Simulation summary

compound	system	theory	d<sub>NN</sub>(Pd–Si) at q = 0 [Å]	d<sub>NN</sub>(Pd–Si) at q = -1 [Å]
FeSi-type RuSi	palladium interstitial defect (Pd<sub>i</sub>)	r2SCAN	2.14	2.14